1. cubic BaCl₂ (Fm-3m, No. 225): r2SCAN static relative permittivity 7.1 [measured: BaCl2 (Pnma): static permittivity 9.81 (298 K)]
2. PbTeF₆ (Fdd2, No. 43): r2SCAN static relative permittivity 17.9
3. AlAsO4 (P3121): r2SCAN static relative permittivity 4.9
4. NaPt₂S₃ (R-3m, No. 166): r2SCAN+rVV10 static relative permittivity 12.2
5. KTaF₆ (P4₂/mcm, No. 132): r2SCAN static relative permittivity 7.3
6. PdHfTe2 (P3m1): r2SCAN+rVV10 static relative permittivity 13.6
7. WO₃ (R3c, No. 161): r2SCAN+U static relative permittivity 40.2 [measured: WO3 (P21/c): static permittivity 300]
8. NaBe4P3 (P4/mmm): r2SCAN+rVV10 static relative permittivity 18.3
9. monoclinic BaBiO₃ (C2/m, No. 12): r2SCAN static relative permittivity 34.7 [measured: static permittivity 30.4]
10. alpha-NaSbS₂: r2SCAN+rVV10 static relative permittivity 23.4
11. NbMoO₅Cl (Pm, No. 6): r2SCAN+rVV10 static relative permittivity 12.8
12. AgScSe₂ (R-3m, No. 166): r2SCAN+rVV10 static relative permittivity 24.9
13. Ag₂PbBr₄ (Cmmm, No. 65): r2SCAN static relative permittivity 17.4
14. BaBe₂(PO₄)₂ (P2₁/c, No. 14): r2SCAN static relative permittivity 6.5
15. Na₂BeCl₄ (Pc, No. 7): r2SCAN static relative permittivity 6.9
16. TlSe-type TlInSe₂: r2SCAN+rVV10 static relative permittivity 29.0